DFT results

Measurements on SrTa2O6 (orthorhombic, Pnma) find a band gap of 4.4 eV.
Task: estimate the r²SCAN result for orthorhombic SrTa2O6 (space group Pbam, orthorhombic).
Answer: calculated least direct gap 4.16 eV

Q: What does HSE06 give for Ga2GeTe (space group I-42d)?
A: The calculated least direct gap is 1.12 eV.

Task: estimate the r2SCAN+rVV10 result for FeAuSe2 (space group I-42d).
Answer: calculated least direct gap 0.62 eV

Q: What does HSE06 give for TlNbOF4 (space group C2)?
A: The calculated least direct gap is 5.14 eV and the calculated band gap with spin-orbit coupling is 5.07 eV.

Q: What does HSE06 give for monoclinic Hg5Cl4 (space group C2/m, monoclinic)?
A: The calculated least direct gap is 2.63 eV.

Task: estimate the HSE06 result for Bi2AsS2 (space group C2/m).
Answer: calculated least direct gap 0.63 eV

Task: estimate the HSE06 result for cubic Sr2YSbO6 (space group Fm-3m, cubic).
Answer: calculated least direct gap 5.58 eV

Q: What does HSE06 give for K2LiCuTe2 (space group P-4m2)?
A: The calculated least direct gap is 2.23 eV.

Task: estimate the r²SCAN result for cubic Zr2ReAl (space group F-43m, cubic).
Answer: calculated least direct gap 0.28 eV

Q: What does HSE06 give for hexagonal CsMgSb (space group P-6m2, hexagonal)?
A: The calculated least direct gap is 1.47 eV and the calculated band gap with spin-orbit coupling is 1.21 eV.

Task: estimate the HSE06+D3 result for tetragonal CsAgSe (space group P4/nmm, tetragonal).
Answer: calculated least direct gap 1.88 eV and density 6.27 g/cm³

Task: estimate the HSE06 result for β-GeTe.
Answer: calculated least direct gap 0.42 eV

Q: What does HSE06 give for monoclinic BaAs2 (space group P21/c, monoclinic)?
A: The calculated least direct gap is 1.02 eV.

Q: What does HSE06 give for tetragonal Na2ZnGeS4 (space group I-4, tetragonal)?
A: The calculated least direct gap is 3.65 eV.

Q: What does HSE06 give for KY(CO3)2 (space group P312)?
A: The calculated least direct gap is 5.99 eV.

Q: What does HSE06 give for tetragonal Cu2MoSe4 (space group I-42m, tetragonal)?
A: The calculated least direct gap is 1.78 eV.

Task: estimate the HSE06 result for Nb3TeCl7 (space group P-3m1).
Answer: calculated least direct gap 1.57 eV

Q: What does HSE06 give for Rb2NaBiF6 (space group P21/c)?
A: The calculated least direct gap is 6.51 eV.

Q: What does HSE06 give for tetragonal KScOF2 (space group P4/mmm, tetragonal)?
A: The calculated least direct gap is 5.62 eV.

Task: estimate the HSE06 result for molybdenite (MoS2) (space group P63/mmc, hexagonal).
Answer: calculated least direct gap 2.12 eV

Task: estimate the HSE06 result for cubic TiIrBi (space group F-43m, cubic).
Answer: calculated least direct gap 1.38 eV

Q: What does r²SCAN give for orthorhombic Na2GeS3 (space group Cmc21, orthorhombic)?
A: The calculated least direct gap is 3.03 eV.

Task: estimate the HSE06 result for tetragonal AuI2Br (space group P41212, tetragonal).
Answer: calculated least direct gap 1.04 eV

Task: estimate the HSE06 result for triclinic K2B4O7 (space group P-1, triclinic).
Answer: calculated least direct gap 6.42 eV